Calculated properties

A nanosheet of Zr₃TiTe₈ [R3̄m, #166] (2 layers thick) was studied in r2SCAN+SOC (remark: doubtful), where its density of electronic states g(E) within roughly 0.2 eV on either side of the Fermi level equals 0.247 states/eV per atom.